DFT results

| crystal | symmetry | system | functional | remark | result |
|---|---|---|---|---|---|
| In$_{2}$O$_{3}$ in the amorphous phase | - | O atom (bonded to 4 In; 3.45 Å from the defect) at interstitial H (charge -1; as a hydroxyl; nearest metals In at 2.6 Å, In at 2.7 Å, In at 2.7 Å, In at 2.7 Å and In at 2.9 Å) | HSE06 on r2SCAN geometries | such values missed their lab check; a learned potential made the glass; it may ionize in a larger cell; metals trap two of the electrons, and in HSE06 such forms are almost never as stable as charge +1 | oxygen-17 quadrupolar coupling C_Q -1.20 MHz |
| a-InGaZnO$_{4}$ (6.9 OH/nm²) | - | surface O atom (bonded to Zn and 2 Ga, and to Ta of the adsorbate; 0.6 Å below the adsorbate-free surface's top heavy atom) beside the adsorbed product of the step O-H* + O-Ta(NtBu)(NEt2)2* → (O)2Ta(NtBu)(NEt2)* + HNEt2 (earlier: Ta(NtBu)(NEt2)3 binds at O-H and loses NEt2 as HNEt2), coverage = 0.86/nm2 | r2SCAN+rVV10 | one small patch, and a learned potential made the glass; the surface is metastable, as it has a lower form; the product may have lower forms | interatomic distance between bonded O and Zn atoms 1.90 Å; shortest O-Ga bond distance 1.93 Å; longest O–Ga bond length 1.95 Å; O–Ta bond length to the adsorbate 2.50 Å |
| zinc-blende GaP | F-43m | Si on Ga's site next to Te on P's site, charge +1, spin 1/2, about C3v symmetry, nucleus: Te with 3 Ga at 2.64 Å and 1 Si at 2.87 Å, part of the defect, 2.87 Å from the atom with the most spin | PBEsol on HSE06 geometries | this charge is never the stable one | spin density integrated over the atom's Voronoi cell 0.031 electrons |
| CH$_{4}$ adsorbed on chlorinated α-Al$_{2}$O$_{3}$(0001) bearing 5.1 terminal Cl and 5.1 bridging OH per nm² | - | molecular adsorption, coverage 0.73 nm⁻² | HSE06-D3//r2SCAN+rVV10 | not checked against measurements | energy of adsorption, negative when adsorption is favorable -0.11 eV |